Computed values

PBEsol gives a boron-for-oxygen substitution (B_O) in tetragonal AgO (P4₂/mmc, tetragonal) (under -0.8% of biaxial strain in the (001) plane, 12.5% B) (remark: doubtful: the average over energy may be far from the value at the Fermi level itself, and can even change the other way) a density of states within about 0.4 eV of the Fermi level of 0.408 states/eV per atom.